Computed values

r2SCAN+rVV10//rev-vdW-DF2 gives the reaction BOC(CH3)(CHC(CH3)(O))* → acac* + B* on Mo(111) (acac: acetylacetonate) (remark: not checked against measurements) an energy of reaction with all species adsorbed separately of -0.24 eV.
r2SCAN on HSE06 geometries predicts that Cu replacing Ge in rutile germanium dioxide (charge 0, spin 3/2, about Cs symmetry, nucleus: O with 2 Ge at 1.82 to 1.87 Å and 1 Cu at 1.94 Å, 1.94 Å from the atom with the most spin) has a ¹⁷O quadrupole coupling constant of 7.69 MHz and a Voronoi spin population of the atom of 0.153 electrons.
ωB97M-V/C-PCM//B3LYP-D4 predicts that the aqueous oxidation of the Ge-Si bond of GeH2F-SiH3 (a cluster model of SiGe) by H2O2 (3 further explicit waters, etchant at 1 mol/L, multistep oxidation) (remark: this method missed its lab check; in ωB97M-V/SMD it lies below a neighboring minimum, so is no barrier from that side) has a G(TS1) − G(separated reactants) for Si–O bond formation with H transfer at 25 °C of 62.9 kJ mol⁻¹.
GGA-PBEsol gives the band of the rock of SiH3 bonded to Si (one mode per cell) at the reacting site after the step Si2H6(g) → Si2H5* + H* (at the two atoms of one dimer (bare Si and bare C)) on adsorbate-free Si(001)-(2x1) (2.4 nm² cell) (remark: not checked against measurements; the product may have lower forms) an IR band intensity per simulation cell (electric field along the surface normal) of 5.4 km/mol.
r2SCAN + a Boltzmann size-effect model gives Pd2In (Pnma) ((011) top surface, current along [100], single crystal with fully diffuse surfaces) (remark: not checked against measurements; its bulk resistivity comes from a calculation that missed its lab check) a 295 K resistivity of a square nanowire, 5 nm × 5 nm cross-section of 85.5 μΩ-cm, a 295 K resistivity of a square nanowire, 10 nm × 10 nm cross-section of 54.4 μΩ-cm and a 295 K resistivity of a square nanowire, 20 nm × 20 nm cross-section of 38.3 μΩ-cm.
LAK ΔSCF on r2SCAN geometries gives an O atom (neighbours Ga at 1.85 Å (which has 4 O), In at 2.17 Å (6 O), Ga at 2.21 Å (5 O), In at 2.28 Å (6 O); 3.78 Å from the defect) at an O vacancy holding one H (charge +1; as H on metal; the missing O was bonded to 3 Ga; nearest metals Ga at 1.9 Å, Ga at 2.3 Å, Ga at 2.7 Å, Ga at 2.9 Å and Ga at 2.9 Å) in amorphous ternary oxide containing indium and gallium in a mole ratio of 1 to 2 (remark: not checked against measurements; a learned potential made the glass; without the cell's charged background, about 0.2 eV higher per unit of positive charge) an O 1s core-level shift (CLS) from the mean O binding energy in the pristine film of -0.14 eV.
r2SCAN on r2SCAN+rVV10 geometries gives a surface Ti atom (bonded to 5 N, and to Si of the adsorbate; 0.1 Å below the adsorbate-free surface's top heavy atom) beside reacted SiMeCl3 (split into CH3Cl2Si (on Ti) and Cl (on Ti)) on pristine TiN(100) (coverage 0.86 per nm²) (remark: other products may be lower) a net Bader charge of the titanium atom in the ground state of 1.80 e and a Bader atomic charge q(Ti) in the core-hole final state, hole charge counted of 1.42 e.
PBE0-D3(BJ)/SMD//B3LYP-D4 predicts that the aqueous oxidation of the Ga-P bond of Ga(OH)2(H2O)-PH2 (a cluster model of GaP) by H2O2 (1 further explicit water, etchant at 1 mol/L, multistep oxidation) (remark: this method missed its lab check; includes the metal's uptake of water; the metal may hold too few waters) has a free energy of the product complex with respect to the isolated reactants at 25 °C of -337.8 kJ mol⁻¹.